Calculated properties

PdCoO₂(0001) grown on Cs₂PtCl₆(110), fit 2 was studied in r2SCAN+rVV10 (remark: this method failed a lab check: work of separation), where its work of separation equals 1.51 J/m². P-3m1 SrMg2Bi2(10-11) on Fddd BaAu2P4(111) was studied in r2SCAN+rVV10, where its shortest distance across equals 2.50 Å and its interface dipole equals -0.338 eV. Li₂O(111) on top of Ca₂Pt₃O₈(0001) was studied in r2SCAN+rVV10 with HSE06 band edges, where its valence offset (film less substrate) equals 1.30 eV and its conduction offset (film less substrate) equals 5.01 eV. SiC(110) [F4̄3m] on top of SrO(100) was studied in r2SCAN+rVV10 with HSE06 band edges, where its valence offset (film less substrate) equals 0.182 eV and its conduction offset (film less substrate) equals -2.37 eV. Mg(0001) grown on Pt₂B(0001), fit 3 was studied in r2SCAN+rVV10, where its work of separation equals 3.40 J/m², its shortest distance across equals 2.53 Å and its contact potential equals -1.53 eV. Within r2SCAN+rVV10 with HSE06 band edges, CsH(111) on top of Bi₂O₂Se(101) is found to have a valence offset (film less substrate) of -0.572 eV and a conduction offset (film less substrate) of 1.70 eV. a vertical BN/PtTeSe heterostructure of monolayers was studied in HSE06 with r2SCAN's spin-orbit shift, where its calculated lower sheet's gap equals 1.13 eV and its calculated upper sheet's gap equals 5.65 eV. CdBr2 on WS2 was studied in r2SCAN+rVV10 with HSE06 band edges (remark: this method failed a lab check: barrier for holes), where its hole barrier from the lower sheet into the upper equals 2.05 eV.